Computed values

1. In vacancy close to the interface between Al2O3 and the In-terminated InP(001) surface, 1.2 Å into the InP from interface 1, the upper cation-terminated (001) face of InP against Al2O3, site bonded to 2 O + 2 P: TASK (remark: one site in one model; one charge is only metastable; the defect moves or rebonds away from this site; includes a wider rearrangement of the stack; not converged with the cell's size; a charge may be bound only by the small cell; the same calculation in HSE06 missed its lab check) thermodynamic charge transition level ε(+2/+1) referenced to the InP valence band maximum -0.15 eV